crystal & system & theory & remark & average binding energy per atom of the supported cluster, free-atom reference (positive = bound) [eV] \\
\hline
Sb_n cluster (n = 2) adsorbed on a 1T-phase PtSe2 monolayer & most stable configuration found, no reaction with the surface & rev-vdW-DF2 & the same calculation in r2SCAN+rVV10 missed its lab check & 1.94 \\
Sn_6 on bare Ge(100)-p(2×2) featuring buckled surface dimers, no passivation & most stable configuration found, no reaction with the surface & GGA-PBEsol & the same calculation in r2SCAN+rVV10 missed its lab check; a larger cell may hold a lower, longer shape; rests on an intact structure that is metastable against reacting with the surface; the program warned about an electronic state; the flat form isn't level & 3.66 \\